DFT results

* 2H-S₂Sn (P3̄m1): r2SCAN+rVV10 density 4.39 g/cm³, energy above competing phases -86 meV/atom, cohesive energy 3.73 eV/atom [measured: density 4.5 g/cm³ (berndtite, synthetic), cohesive energy 3.49 eV per atom (heats of formation)]
* kesterite Ag2ZnGeS4 (I-4): r²SCAN density 4.66 g/cm³, energy above competing phases -19 meV/atom, cohesive energy 3.35 eV/atom [measured: Ag2ZnGeS4 (tetragonal): density 4.6799 g/cm³ (calculated from X-ray lattice parameters)]
* BeF₆Zr (Pnma): GGA-PBEsol density 3.43 g/cm³
* N₅Nb₄ (I4/m): GGA-PBEsol density 7.39 g/cm³, states at Fermi level 0.20 per eV per atom
* NbCuSi (P4/nmm): r²SCAN density 7.33 g/cm³, energy above competing phases -31 meV/atom, cohesive energy 5.52 eV/atom, states at Fermi level 0.15 per eV per atom
* Pr23Mg4Pt7 (P63mc): r²SCAN density 7.48 g/cm³, energy above competing phases -5 meV/atom, states at Fermi level 0.89 per eV per atom
* As6S5 (P1): r2SCAN+rVV10 density 3.60 g/cm³, energy above competing phases 23 meV/atom, cohesive energy 3.19 eV/atom
* W2SiO6 (Pnma): r2SCAN+U density 7.79 g/cm³, energy above competing phases 111 meV/atom
* CsF₃La₂Te₂ (R3̄m): r²SCAN density 5.72 g/cm³, energy above competing phases 105 meV/atom, cohesive energy 5.00 eV/atom
* Zn2NiAl4Ge4S12 (I-42m): r2SCAN+rVV10 density 3.09 g/cm³, cohesive energy 3.99 eV/atom
* Hf₃Li₂N₄ (P6₃/mmc): r²SCAN density 10.51 g/cm³, energy above competing phases 11 meV/atom, cohesive energy 6.21 eV/atom, states at Fermi level 0.07 per eV per atom
* MnScHf3N5 (P3m1): r²SCAN density 9.93 g/cm³, energy above competing phases 27 meV/atom, cohesive energy 6.77 eV/atom, states at Fermi level 0.21 per eV per atom
* Mn3FeOs4 (Amm2): r²SCAN density 15.39 g/cm³, energy above competing phases 51 meV/atom, cohesive energy 5.84 eV/atom, states at Fermi level 0.73 per eV per atom
* α-Na₂S₂: r2SCAN+rVV10 density 2.10 g/cm³, cohesive energy 3.12 eV/atom [measured: density 2.01 g/cm³ (α, Na2O2 type)]
* PbPd₅ (R3̄m): r²SCAN density 12.63 g/cm³, energy above competing phases 25 meV/atom, cohesive energy 4.07 eV/atom, states at Fermi level 0.82 per eV per atom
* BiRu₄ScTi₂ (I4/mmm): GGA-PBEsol density 10.15 g/cm³, energy above competing phases 134 meV/atom, states at Fermi level 0.12 per eV per atom
* BiNbTiW (P4/nmm): r²SCAN density 10.82 g/cm³, energy above competing phases 76 meV/atom, cohesive energy 5.43 eV/atom, states at Fermi level 0.66 per eV per atom
* Cu₂NiSn (Pmn2₁): HSE density 9.28 g/cm³, energy above competing phases 43 meV/atom
* C₂NbV (R3̄m): r²SCAN density 6.89 g/cm³, energy above competing phases 86 meV/atom, cohesive energy 7.11 eV/atom, states at Fermi level 0.40 per eV per atom
* ScMoN2 (Pnma), no spin: r²SCAN density 6.59 g/cm³, cohesive energy 6.17 eV/atom, states at Fermi level 0.061 per eV per atom
* K2NaInSb2 (Ibam): r²SCAN density 3.68 g/cm³, energy above competing phases 14 meV/atom, cohesive energy 2.33 eV/atom [measured: K2NaInSb2 (phase not stated): density 3.784 g/cm³ (calculated from X-ray cell)]
* AgK₃Se₈Sn₃ (P4/nbm): r2SCAN+rVV10 density 4.60 g/cm³, energy above competing phases 2 meV/atom, cohesive energy 3.32 eV/atom [measured: density 4.592 g/cm³ (tetragonal, single crystal, calculated from X-ray cell)]
* TiB2 (I41/amd): GGA-PBEsol density 4.62 g/cm³, energy above competing phases 15 meV/atom, states at Fermi level 0.05 per eV per atom [measured: TiB2 (P6/mmm): density 4.5 g/cm³ (whisker)]
* HfO₄W (P2₁/c): SCAN density 10.27 g/cm³, states at Fermi level 0.09 per eV per atom
* As₂Ca₉S₆ (P3̄1m): r²SCAN density 2.66 g/cm³, energy above competing phases 69 meV/atom, cohesive energy 4.56 eV/atom
* Li₃Te₈Y₅ (R3̄m): r2SCAN+rVV10 density 5.45 g/cm³, energy above competing phases -5 meV/atom, cohesive energy 4.47 eV/atom, states at Fermi level 0.26 per eV per atom
* BiRhO3 (Pnma): r²SCAN density 9.82 g/cm³, cohesive energy 4.32 eV/atom
* LiO₆Rh₃ (C2/m): r²SCAN density 6.00 g/cm³, energy above competing phases 109 meV/atom, cohesive energy 4.54 eV/atom, states at Fermi level 0.57 per eV per atom
* CaGdTl₂ (Fm3̄m): r²SCAN density 8.91 g/cm³, energy above competing phases 37 meV/atom, cohesive energy 3.04 eV/atom, states at Fermi level 0.68 per eV per atom
* Na₃O₄V (Pmn2₁): r²SCAN density 2.60 g/cm³, energy above competing phases -82 meV/atom, cohesive energy 4.75 eV/atom [measured: Na3O4V (cubic): density 2.722 g/cm³]
* Br₁₈Cs₆GaPb₅ (P1̄): r2SCAN+rVV10 density 4.82 g/cm³, energy above competing phases 43 meV/atom, cohesive energy 3.10 eV/atom
* MgNi (Cmcm): r²SCAN density 4.80 g/cm³, energy above competing phases 137 meV/atom, cohesive energy 3.19 eV/atom, states at Fermi level 0.47 per eV per atom